ordered Cd0.5Zn0.5In2O4 (R3m), (0001) plane strained biaxially by +1.6% by r²SCAN -> lowest optical phonon at the zone centre (negative if imaginary) 75.20 cm⁻¹
Ba2CuS3 (Immm) by SevenNet-l3i5 (machine-learned potential) -> lowest optical phonon at the zone centre (negative if imaginary) 49.01 cm⁻¹
ScBrI2 (Cm) by LDA -> lowest optical phonon at the zone centre (negative if imaginary) 28.32 cm⁻¹
ordered MgGe0.5Si0.5P2 (I-4) by PBEsol -> lowest optical phonon at the zone centre (negative if imaginary) 107.4 cm⁻¹
Cd5Hg2S6Se (Imm2), -1% uniaxial strain along [100] by Stillinger-Weber (force field) -> lowest optical phonon at the zone centre (negative if imaginary) 39.92 cm⁻¹
WCu4 (I4/m) by HSE06 -> lowest optical phonon at the zone centre (negative if imaginary) 131.0 cm⁻¹
SnAgIn (P4/nmm) by PBEsol -> lowest optical phonon at the zone centre (negative if imaginary) 39.03 cm⁻¹
YSc2GaN4 (Cmmm), (001) plane strained biaxially by -0.8% by PBEsol -> lowest optical phonon at the zone centre (negative if imaginary) 79.72 cm⁻¹
Ge2BO3Br (P321) by PBEsol -> lowest optical phonon at the zone centre (negative if imaginary) 74.55 cm⁻¹, mean electronic relative permittivity 5.203, mean lattice thermal conductivity at 300 K 1.395 W/(m K), lattice thermal conductivity across the c axis at 300 K 1.552 W/(m K), lattice thermal conductivity along the c axis at 300 K 1.081 W/(m K), mean lattice thermal conductivity at 300 K with a single isotope of each element 1.415 W/(m K)
CaNiC2 (Amm2) by HSE06 -> lowest optical phonon at the zone centre (negative if imaginary) 209.3 cm⁻¹
InAl2NAs2 (P3m1), (0001) plane strained biaxially by -1% by PBEsol -> lowest optical phonon at the zone centre (negative if imaginary) 50.91 cm⁻¹
Ga7P3As2Sb2 (R3m) by PET-OMat-S (machine-learned potential) -> lowest optical phonon at the zone centre (negative if imaginary) 31.47 cm⁻¹
CrB-type scandium monosilicide (Cmcm), -3% strain applied along the [010] axis by CHGNet 0.3.0 (machine-learned potential) -> lowest optical phonon at the zone centre (negative if imaginary) 66.98 cm⁻¹
delafossite AgAlO2 (R-3m), at 6 GPa by r²SCAN -> lowest optical phonon at the zone centre (negative if imaginary) 92.43 cm⁻¹, mean lattice thermal conductivity at 300 K 59.67 W/(m K), lattice thermal conductivity across the c axis at 300 K 63.72 W/(m K), lattice thermal conductivity along the c axis at 300 K 51.56 W/(m K), mean lattice thermal conductivity at 300 K with a single isotope of each element 60.47 W/(m K)
ZnAlBiS (R3m) by PET-OMAD-S (machine-learned potential) -> lowest optical phonon at the zone centre (negative if imaginary) 47.10 cm⁻¹
B19 TiPt (Pmma) by vdW-DF3-opt1 -> lowest optical phonon at the zone centre (negative if imaginary) 67.64 cm⁻¹
monoclinic Cu2SiS3 (Cc), sheared by +3.6% between the [010] and [100] axes by r²SCAN -> lowest optical phonon at the zone centre (negative if imaginary) 69.68 cm⁻¹
ZnTaF6 (P312) by r²SCAN (remark: doubtful: a missing or small moment may come from starting with too little spin, or none) -> lowest optical phonon at the zone centre (negative if imaginary) 84.38 cm⁻¹
SnCdS2 (P3m1), keeping the SnHgS2 lattice by HSE06 (remark: doubtful: it relaxed to a cell whose proportions differ from the given one's by over 8%) -> lowest optical phonon at the zone centre (negative if imaginary) 15.41 cm⁻¹
YAgSe2 (P3m1) by PBEsol -> lowest optical phonon at the zone centre (negative if imaginary) 63.46 cm⁻¹, mean electronic relative permittivity 8.639, mean lattice thermal conductivity at 300 K 1.079 W/(m K), lattice thermal conductivity across the c axis at 300 K 1.256 W/(m K), lattice thermal conductivity along the c axis at 300 K 0.726 W/(m K), mean lattice thermal conductivity at 300 K with a single isotope of each element 1.081 W/(m K)
Y3Ir2Cu (P4/mmm) by MACE-MPA-0 (machine-learned potential) -> lowest optical phonon at the zone centre (negative if imaginary) 60.05 cm⁻¹
ZnTl2SiP4 (I-42m) by MACE-MPA-0+D3(BJ) (machine-learned potential) -> lowest optical phonon at the zone centre (negative if imaginary) 60.23 cm⁻¹
CoNi5 (P4/mmm), +0.8% strain applied along the [110] axis by MEAM (force field) -> lowest optical phonon at the zone centre (negative if imaginary) 108.0 cm⁻¹
Zn3SeTe2 (Imm2) by r²SCAN -> lowest optical phonon at the zone centre (negative if imaginary) 57.12 cm⁻¹, mean lattice thermal conductivity at 300 K 11.60 W/(m K), mean lattice thermal conductivity at 300 K with a single isotope of each element 12.09 W/(m K)
ZrFe4Au (F-43m), -1% biaxial strain in the (001) plane by r²SCAN -> lowest optical phonon at the zone centre (negative if imaginary) 115.1 cm⁻¹
A15 Nb3Au, +3% biaxial (111) strain at constant perpendicular cell length by PBEsol -> lowest optical phonon at the zone centre (negative if imaginary) 72.67 cm⁻¹
SnB2Se4 (I422) by r²SCAN -> lowest optical phonon at the zone centre (negative if imaginary) -36.72 cm⁻¹
Sc4La3BiO12 (P1), +2% biaxial (001) strain at constant perpendicular cell length by PBEsol -> lowest optical phonon at the zone centre (negative if imaginary) 52.34 cm⁻¹, mean electronic relative permittivity 5.270, long-wavelength refractive index (mean over directions) 2.296
NiAu4Ag (P4/mmm) by r²SCAN -> lowest optical phonon at the zone centre (negative if imaginary) 45.93 cm⁻¹
copper aluminum ditelluride (I-42d), (001) plane strained biaxially by -1.6% by PBEsol+D3 -> lowest optical phonon at the zone centre (negative if imaginary) 49.19 cm⁻¹
Li3POSe3 (Cm) by PBEsol -> lowest optical phonon at the zone centre (negative if imaginary) 66.16 cm⁻¹, mean electronic relative permittivity 5.191, long-wavelength refractive index (mean over directions) 2.278
ordered In0.25Ga0.5Al0.25Sb (I-42m) by rVV10 -> lowest optical phonon at the zone centre (negative if imaginary) 45.50 cm⁻¹